Q: What does HSE06 give for an interstitial Fe atom in diamond cubic elemental silicon (charge 0, spin 1, about Td symmetry, nucleus: Si with 4 Si at 2.35 to 2.36 Å, 4.52 Å from the atom with the most spin, mean of 12 alike) (remark: the isotropic part lacks core polarization)?
A: The ²⁹Si HFC Axx (principal value of smallest magnitude) is -1.20 MHz, the ²⁹Si hyperfine parameter A2 (principal values ordered by magnitude) is -1.35 MHz and the ²⁹Si HF tensor principal value Aii (largest in magnitude) is -2.35 MHz.